Calculated properties

crystal & system & method & remark & result \\
\hline
amorphous InGaZnO4 (cooled at 270 K/ps) & Ga atom (bonded to 4 O; 3.38 Å from the defect) at an O vacancy holding one H (charge +1; as H on metal; the missing O was bonded to 1 Ga and 3 Zn; nearest metals Ga at 1.8 Å, Zn at 2.1 Å, Zn at 2.3 Å, Zn at 2.8 Å and Zn at 2.9 Å) & HSE06 on r2SCAN geometries & such values missed their lab check; a learned potential made the glass & nuclear quadrupole coupling constant C_Q of ⁷¹Ga -15.2 MHz \\
a-SiO$_{2}$ surface with OH coverage of 4.1 nm⁻² & etch step (*O)2SiF2 + Cl2(g) → (*O)SiClF2 + *OCl (Cl2 breaking the Si-O back bond; once the site has reacted with 1 HF), at the Si atom initially bonded to two F (1.57, 1.58 Å) and two O (1.61, 1.61 Å), 1.61 Å bond cleaved, 1.45 nm² surface cell & RPBE//r2SCAN+rVV10 & not checked against measurements; one patch of a glass that a learned potential made; one site of one small amorphous model; the surface is metastable, as it has a lower form & adsorption energy E$_{ads}$ before reaction (negative = exothermic) 0.10 eV; relative energy of the product (separated reactants = 0) 0.99 eV; ΔE$_{rxn}$ (separated reactants → product, best site found) 1.24 eV \\